DFT results

AlPt$_4$Sc$_2$Si$_3$ [P-4m2], point defect In$_\text{Si}$ (8-fold site), site fraction 1/12 by DFT (r2SCAN) → substitution energy 0.97 eV